Simulation summary

| formula | symmetry | case | theory | ionization potential [eV] |
|---|---|---|---|---|
| CoO(OH) | R3m | (11-20) surface, no spin | r2SCAN+rVV10 | 5.39 |
| YIrW3O12 | R-3 | (01-12) surface | DFT (r2SCAN) | 6.43 |
| KFe2Ge3O8(OH)3 | P6_3/m | (10-10) face | r2SCAN+U | 6.11 |
| Bi2GeSe4 | R-3m | (0001) face | r2SCAN+rVV10 | 5.88 |
| V2SiO4 | Fd-3m | (100) surface | r2SCAN+U | 4.49 |
| CsCuHfS3 | Cmcm | (010) face | DFT (r2SCAN) | 1.54 |
| Ca3YAlTi3O12 | Pc | (010) face | DFT (r2SCAN) | 6.42 |
| Al3BO6 | P-1 | (110) face | DFT (r2SCAN) | 6.79 |
| LiGaBr4 | P21/c | (011) surface | r2SCAN+rVV10 | 7.49 |
| CuBS2 | C222 | (101) face | DFT (r2SCAN) | 5.48 |
| α-quartz GeO2 | P3121 | (0001) surface | DFT (r2SCAN) | 8.71 |
| Al2SiO5 | Cmc2_1 | (100) face | DFT (r2SCAN) | 8.95 |